PBE+U gives As1 F12 Ni3 (Im-3m) a length of lattice vector a of 7.727 Å.
GFN1-xTB (tight binding) predicts that ordered GaP0.75Sb0.25 (R3m) (lattice parameters set to In4P3Sb values) has a lowest zone-centre optic mode frequency (negative when imaginary) of 41.35 cm^-1.
DFT-PBE gives Cu2GePBi (P4mm) a formation enthalpy of 0.1 eV/atom.
rev-vdW-DF2 predicts that Bi2 Sc2 Te3 (R-3m) has an atomic volume of 32 Å3/atom.
DFT-r2SCAN predicts that Ga3 N8 Sc2 Y3 (Cm) (lattice parameters set to Y3Sc2In3N8 values) has a mh* (harmonic average over directions) of 0.679 m_0.
DFT-PBE predicts that Al2AsSb (P3m1) (+1% uniaxial strain along [0001]) (remark: doubtful: the gap is so narrow that the bands may be inverted) has a mh* (harmonic average over directions) of 0.190 m_0.
vdW-DF-cx predicts that MnMg3SeTe3 (Amm2) (at 4 GPa) has a largest local magnetic moment (spin contribution) of 4.357 Bohr magnetons.
DFT-PBE predicts that γ′-tetranickel nitride has a density of states within about 0.2 eV of the Fermi energy of 1.593 states/eV per atom, a spin polarization near the Fermi level of -49.01 %, a largest local magnetic moment (spin contribution) of 0.671 Bohr magnetons and an energy per atom referenced to the P-43m structure of -107.4 meV atom⁻¹.
DFT (LDA) predicts that Cd1 Ge1 O4 Sn2 (Cm) (remark: doubtful) has a mh* (harmonic average over directions) of 1.706 m_0.
PET-OMAD-S (machine-learned potential) predicts that wurtzite cadmium sulfide (uniaxial [0001] strain of -1.2%) has a total energy per atom referenced to zero strain of 0.709 meV atom⁻¹ and a σ (uniaxial, tension positive) of -0.762 GPa.
WC predicts that Cd1 Mg1 Te3 Zn1 (P3m1) has an effective mass of electrons of 0.10 m_0.
DFT-PBEsol predicts that La2 Nb1 O6 Zn1 (P4/mmm) (lattice parameters set to La2ZnVO6 values) has a calculated VBM–CBM gap of 0.0 eV.